Simulation summary

GAM run on V2Pt6B (Fm-3m) finished: net magnetization = 0.56 Bohr magnetons per atom
rev-vdW-DF2 run on HfZrVSe6 (#149) finished: net magnetization = 0.13 Bohr magnetons per atom
LDA run on BaSrCaFeO6 (#216) (remark: doubtful: the smearing may have much effect on the result) finished: net magnetization = 0.39 Bohr magnetons per atom
BEEF-vdW run on Y3Co7Pt2 (#166) finished: net magnetization = 0.68 Bohr magnetons per atom
v2-sregTM run on B20 MnSi (#198), pressure: 5 GPa finished: net magnetization = 0.50 Bohr magnetons per atom [measured: MnSi (P213) at ambient pressure: saturation moment per atom = 0.2 μB (magnetization measurement)]
vdW-DF-cx run on Ba2MnB2O6 (#12), magnetic moments reversed on every other (110) plane finished: net magnetization = 0.00 Bohr magnetons per atom
PBEsol run on CuCo5 (Cmmm), +2.25% biaxial strain in the (100) plane finished: net magnetization = 1.35 Bohr magnetons per atom
PBEsol+SOC run on Cs2MnF5 (#123) (remark: not the ground state) finished: net magnetization = 0.50 Bohr magnetons per atom
PBEsol+SOC run on hexagonal FeGe (#191), under uniaxial strain of +2.4% in the [11-20] direction finished: net magnetization = 0.63 Bohr magnetons per atom [measured: unstrained FeGe (B20, P213): saturation moment per atom = 0.5 μB (bulk, field-saturated helimagnet)]
HSE06 run on RbMgCrF6 (#149) finished: net magnetization = 0.33 Bohr magnetons per atom
HSE06 run on CrTi2SiC4 (#156), using the WTi2SiC4 cell parameters finished: net magnetization = 0.25 Bohr magnetons per atom
OFR2 run on MgMnRu4Ga2 (P4/mmm), P4/mmm order with 33% unlike pairs finished: net magnetization = 0.25 Bohr magnetons per atom
BEEF-vdW run on Ni3In (P63/mmc) finished: net magnetization = 0.12 Bohr magnetons per atom
LDA run on VSn2PtTe8 (P-3m1) finished: net magnetization = 0.13 Bohr magnetons per atom
WC run on HfZrMn4 (#216), parallel (FM) spin order finished: net magnetization = 0.47 Bohr magnetons per atom
r2SCAN run on V4Fe7RhSi4 (#215) (remark: doubtful) finished: net magnetization = 0.28 Bohr magnetons per atom